Compound, Space group, System, Method, Remark, log₁₀ solubility of Ar (Ar/host atomic ratio) at 100 °C, log₁₀ solubility of Ar (Ar/host atomic ratio) at 400 °C, log₁₀ solubility of Ar (Ar/host atomic ratio) at 800 °C
Ru (ruthenium), "P63/mmc, No. 194", "argon in an interstitial position (Ar_{i}), under 1 bar of Ar, if no compound forms", r2SCAN, "not checked against measurements; the small cell strains the interstitial, raising its energy", -198.0, -113.0, -73.5